DFT results

According to r2SCAN, the point defect V$_{\mathrm{Sn}}^{×}$ in Sn$_2$Zn$_3$CdO$_8$ in R$\bar{3}$m, no. 166 (periodic cell with 28 atoms) has a mean outward shift of the defect site's first shell of neighbours of 0.246 Å and a largest shift of a host atom of 0.320 Å.